| crystal | space group | case | functional | K_0 [GPa] |
|---|---|---|---|---|
| CeRh2P2 | P4/nmm | - | r²SCAN | 162 |
| CsZr2O3N | P-1 | - | r²SCAN+rVV10 | 72 |
| GdCuS2 | P21/c | - | r²SCAN | 84 |
| ScTaAl4 | F-43m | - | r²SCAN | 127 |
| Y5Ni4 | Immm | - | r²SCAN | 69 |
| LuScAl2 | Fm-3m | - | r²SCAN | 77 |
| YbGa2 | P63/mmc | - | PBE | 56 |
| CaAu4Cd2 | I4/mmm | - | r²SCAN | 95 |
| Y3HgN | Pm-3m | - | r²SCAN | 94 |
| Gd4As3Te | Pm-3m | - | r²SCAN | 75 |
| CaH2B2O5 | Pmn21 | - | r²SCAN+rVV10 | 66 |
| Nb2O5 | C2/m | - | r²SCAN+rVV10 | 102 |
| Ag2UCl6 | P-6 | - | r²SCAN+rVV10 | 49 |
| HfZnGa3 | P4/mmm | - | PBE | 88 |
| Li2Y3CuGe3 | P-6m2 | - | r²SCAN | 74 |
| NbBeSi | P4/nmm | - | PBE | 164 |
| TaCoNi | Imma | no spin | r²SCAN | 262 |
| SrGdAu2Ge2 | P-3m1 | - | r²SCAN | 73 |
| PbOsCl6 | R-3 | - | r²SCAN+rVV10 | 30 |
| LiLuSi | P-62m | - | r²SCAN | 69 |
| Hf2TiB6 | P63/mmc | - | r²SCAN | 255 |
| Zr3O4S2 | I4/mmm | - | r²SCAN | 199 |
| Ca2BiVO6 | Cmc21 | - | r²SCAN+rVV10 | 78 |
| Sc3IrC4 | Immm | - | r²SCAN | 201 |